DFT results

Within optPBE-vdW, trigonal Ta3Cr2Mo4 (P-3m1, no. 164) (remark: doubtful: it includes the strain energy of another functional's geometry) is found to have a formation energy from the elements of 0.0 eV per atom. Within SG4, monoclinic Ga3Al2N4Sb (Cm, no. 8) ((001)-plane biaxial strain: +3%, cell clamped out of plane) is found to have a DOS within ~0.2 eV of E_F of 0.192 states/eV per atom. cubic CdPd2Zn (Fm-3m, no. 225) was studied in HSE06, where its formation energy from the elements equals -0.6 eV per atom. monoclinic HfZrI4Cl2 (C2, no. 5) (biaxial ε_∥ = +2%, (001) plane) was studied in optB88-vdW, where its E(ε) − E(0) equals 3.062 meV atom⁻¹ and its mean biaxial stress (tension positive) equals 0.679 GPa. Within r2SCAN, monoclinic Ta3NbO10 (Cm, no. 8) (biaxial ε_∥ = +1.6%, (001) plane) is found to have a cell volume per atom of 14 Å3/atom. monoclinic Hf2W (C2/m, no. 12) was studied in PET-OMat-S (machine-learned potential), where its Voigt–Reuss–Hill shear modulus equals 53.49 GPa, its Young's modulus (Voigt–Reuss–Hill average) equals 140.8 GPa, its polycrystalline Poisson's ratio ν (Hill average) equals 0.316, its longitudinal sound speed in the polycrystalline material equals 3.639 km s⁻¹, its shear sound speed (polycrystalline) equals 1.887 km s⁻¹ and its Debye temperature from elastic constants equals 232.0 K. monoclinic RbAlP (C2/m, no. 12) (uniaxial [010] strain of +1.6%) was studied in HSE06, where its cell volume per atom equals 26 Å3/atom. Within SevenNet-l3i5 (machine-learned potential), orthorhombic LuMn2B6 (Immm, no. 71) is found to have a Voigt–Reuss–Hill shear modulus of 107.2 GPa, a Young's modulus (Voigt–Reuss–Hill average) of 274.1 GPa, a polycrystalline Poisson's ratio ν (Hill average) of 0.279, a longitudinal sound speed in the polycrystalline material of 6.973 km s⁻¹, a shear sound speed (polycrystalline) of 3.862 km s⁻¹ and a Debye temperature from elastic constants of 616.3 K.